Calculated properties

Task: estimate the PBE result for TaSiC2 (P3m1) (+0.5% biaxial strain in the (10-10) plane).
Answer: density of states within about 0.4 eV of the Fermi energy 0.326 states/eV per atom, strain energy per atom 0.661 meV/atom and ⟨σ∥⟩ (tension positive) 2.106 GPa